First-principles data

r2SCAN+U gives a (001) slab of Ra2VO4 [I4/mmm] an adsorption energy of H on an anion of -0.03 eV.